Computed values

Crystal & Space group & Case & Functional & Remark & ⁵¹V quadrupolar coupling constant [MHz] \\
\hline
cubic yttrium(III) oxide & Ia-3, No. 206 & vanadium-for-Y substitution, charge -1, spin 3/2, on the Y site with 6 O at a mean 2.28 Å, about S6 symmetry, nucleus: V with 6 O at 2.27 Å, part of the defect and with the most spin & PBEsol on HSE06 geometries & not checked against measurements & -0.25 \\
cubic boron nitride & - & vanadium-for-B substitution, charge 0, spin 1, about Td symmetry, nucleus: V with 4 N at 1.83 Å, part of the defect and with the most spin & HSE06 & not checked against measurements & 0.00 \\